When Ge5Sn [Imm2, #44] is calculated with PBEsol, the calculated band gap is 0.00 eV.
When TaNb5V4 [Amm2, #38] is calculated with HSE12 (remark: doubtful: it relaxed to a cell whose proportions differ from the given one's by over 8%), the calculated band gap is 0.00 eV.